{"compound": "thermal ALD of CoSi2 on its own Si-terminated (111) face with the Co(iPr2AMD)2 half-cycle followed by the SiH3CH3 half-cycle", "system": "doses: 10 Pa for 2 s then 100 Pa for 10 s, with 5 s purges, iPr-amd: N,N'-diisopropylacetamidinate", "method": "a mean-field microkinetic model on optB88-vdW//rev-vdW-DF2 (worse than guessing on published processes)", "remark": "this model missed its lab check; growth from the precursor alone may be false; the precursor already loosens a ligand as it lands; the model has no sink for the precursor's carbon, so any that stays limits growth; saturation is unsure, as dense layers rebuild the surface; no growth of CoSi2, with solid C favoured; that may be false, as this functional puts deposition too far uphill", "net Co growth per cycle (200 °C) [atoms/nm²]": 0.00, "net Si growth per cycle (200 °C) [atoms/nm²]": 0.00}
{"compound": "thermal ALD of CoSi on Co/Si-terminated CoSi(100) from Co2(CO)8, then Si2H6", "system": "doses: 10 Pa for 2 s then 100 Pa for 10 s, with 5 s purges", "method": "a mean-field microkinetic model on RPBE//rev-vdW-DF2 (worse than guessing on published processes)", "remark": "this model missed its lab check; growth from the precursor alone may be false; the model has no sink for the precursor's carbon, so any that stays limits growth; unlimited, CVD-like growth from an endless supply of gas, off the film's composition, with solid C favoured", "net Co growth per cycle (100 °C) [atoms/nm²]": 42, "net Si growth per cycle (100 °C) [atoms/nm²]": 83, "net Co growth per cycle (200 °C) [atoms/nm²]": 30000, "net Si growth per cycle (200 °C) [atoms/nm²]": 59000, "net Co growth per cycle (300 °C) [atoms/nm²]": 170000, "net Si growth per cycle (300 °C) [atoms/nm²]": 340000}